| crystal | symmetry | system | functional | remark | result |
|---|---|---|---|---|---|
| the gas-phase reaction MoOF3 + SiH4 → Mo(O)HF2 + SiH3F | - | - | transition-state theory on ωB97M-V//PBE0-D3(BJ) | not checked against measurements | log10 of the effective first-order rate constant in s⁻¹ for 100 Pa of coreactant at 200 °C -0.1; log10 of the effective first-order rate constant in s⁻¹ for 100 Pa of coreactant at 300 °C 0.3; log10 of the effective first-order rate constant in s⁻¹ for 100 Pa of coreactant at 400 °C 0.6 |
| Si | Fd3̄m, No. 227 | under uniaxial tension along [210], all other stress components relaxed | DFT-r2SCAN | - | lateral strain in the [001] direction at 1% elongation -0.3 %; lateral strain in the [001] direction at 2.5% elongation -0.8 %; lateral strain in the [001] direction at 5% elongation -1.6 %; lateral strain in the [001] direction at 7.5% elongation -2.3 %; lateral strain in the [001] direction at 10% elongation -3.2 %; lateral strain in the [001] direction at 12.5% elongation -4.2 % |
| hydroxylated m-HfO₂(1̄11) with terminal and bridging OH coverages of 2.3 and 2.3 nm⁻² | - | surface O atom (bonded to H and Hf, and to Hf of the adsorbate; 0.1 Å above the adsorbate-free surface's top heavy atom) beside the adsorbed product of the step O-HfCl3* + H2O → O-HfCl2(OH)* + HCl (earlier: HfCl4 binds at O-H and loses Cl as HCl), θ = 0.76 nm⁻² | HSE06 ΔSCF on r2SCAN+rVV10 geometries | its lab check passed, but had no case like this; the product may have lower forms | binding energy E_b of the oxygen 1s level with respect to the vacuum level of the surface without adsorbates (calibrated to one measured line) 537.23 eV; E_B(O 1s) − E_B(substrate O 1s) 2.03 eV |
| gas-phase dissociative ionization e⁻ + BH2(SMe) → BH(SMe)⁺ + H + 2 e⁻ | - | - | CCSD(T)//ωB97X-D3(BJ) | not checked against measurements | reaction threshold energy from thermochemistry at 0 K 11.53 eV |
| gas-phase dissociative ionization e⁻ + SnHMe → SnH + CH3⁺ + 2 e⁻ | - | - | r2SCAN-D4//ωB97X-D3(BJ) | not checked against measurements | reaction threshold energy from thermochemistry at 0 K 12.26 eV |
| reaction Cu(dmap)2* → Cu(CH3N(CH3)CH2C(CH3)O)(dmap)* + H* on Al-terminated θ-CuAl2(001) | - | dmap: 1-dimethylamino-2-propoxide | harmonic transition-state theory on optB88-vdW//rev-vdW-DF2 | the same calculation in rev-vdW-DF2 missed its lab check on barriers; a bond is so stretched that an adsorbate may be little more than its pieces; the barrier may be too low, as DFT didn't follow the whole path | log10 of the reverse rate constant in s⁻¹ at 300 °C, per site at unit coverages 3.3 |
| gas-phase dissociative ionization e⁻ + LaH(OMe)2 → La(OMe)2 + H⁺ + 2 e⁻ | - | - | CCSD(T)//ωB97X-D3(BJ) | not checked against measurements | reaction threshold energy from thermochemistry at 0 K 16.36 eV |
| the gas-phase reaction Al(CH3CH(CH3)O)(CH3)2 + Si(OH)(CH3)(OSiH3)2 → Al(OSi(CH3)(OSiH3)2)(CH3CH(CH3)O)(CH3) + CH4 | - | second reactant: a molecular model of a silanol beside a methyl; surface modeled: a low-k organosilicate | PW6B95-D3(BJ)//ωB97X-D3(BJ) | not checked against measurements | activation enthalpy ΔH‡ at 298 K for the singlet pathway from isolated reactants -49.8 kJ/mol |
| clean C54-TiSi₂(001) | - | reaction Mo(CO)6 → Mo(CO)5* + CO* (with further changes of bonds), 1.57 nm² supercell | optB88-vdW//r2SCAN+rVV10 | r2SCAN+rVV10 missed its lab check on barriers; includes a rearrangement of the surface; other bonds change too; the adsorbed molecule has a nearly broken bond; the slab has a lower form | activation barrier from the adsorbed state 0.42 eV |
| gas-phase abstraction Ni(dmap)2 + OH → Ni(CH3N(CH3)CH2CH(CH2)O)(dmap) + H2O | - | dmap: 1-dimethylamino-2-propoxide | transition-state theory with Eckart tunneling on PW6B95-D3(BJ)//ωB97X-D3(BJ) | not checked against measurements; overstated, as the saddle lies below the reactants | decadic logarithm of the reaction rate constant in cm³ per molecule per second at 100 °C in the high-pressure limit -10.3; decadic logarithm of the reaction rate constant in cm³ per molecule per second at 200 °C in the high-pressure limit -10.9; decadic logarithm of the reaction rate constant in cm³ per molecule per second at 300 °C in the high-pressure limit -11.3; decadic logarithm of the reaction rate constant in cm³ per molecule per second at 400 °C in the high-pressure limit -11.5 |
| a-Si₂N₂O with NH₂, OH and NH surface densities of 1.7, 3.4 and 3.4 nm⁻² | - | reaction Hf(NMe2)4 → HfC8H24N4(H)* (in which the surface's O-H bond parts, with what it took from the surface in brackets; Hf(NMe2)4 = tetrakis(dimethylamido)hafnium), 10 Pa gas pressure, 1.18 nm² cell | transition-state theory on ωB97M-V//r2SCAN+rVV10 | r2SCAN+rVV10 missed its lab check on sticking probabilities; crowded by its periodic images; from a constrained structure, not a true saddle; its edge-sharing tetrahedra may be unusually reactive; one patch of a glass that a learned potential made; the adsorbed molecule has a nearly broken bond; the product can fall back, so it assumes a further step that takes 1 s; the slab has a lower form; with estimated vibrations | log10 of the site-normalised net rate (s⁻¹) at 150 °C, parallel reactions not considered -0.9; log10 of the site-normalised net rate (s⁻¹) at 250 °C, parallel reactions not considered -4.8; log10 of the site-normalised net rate (s⁻¹) at 350 °C, parallel reactions not considered -7.5; log10 of the site-normalised net rate (s⁻¹) at 450 °C, parallel reactions not considered -9.4 |
| Ru-on-Ru(101̄5) thermal ALD with (η⁴-TMM)Ru(CO)₃ dosed first, O₂ second and H₂ third | - | doses: 10 Pa for 2 s then 100 Pa for 10 s then 100 Pa for 10 s, with 5 s purges, tmm: trimethylenemethane | a mean-field microkinetic model on RPBE//rev-vdW-DF2 (worse than guessing on published processes) | this model missed its lab check; every site acts as a step edge in the model; the precursor already loosens a ligand as it lands; the model has no sink for the precursor's carbon, so any that stays limits growth; no sign that the precursor is stable; near this end, etching may be this functional's error | maximum ALD window temperature in a 50–400 °C scan 250 °C |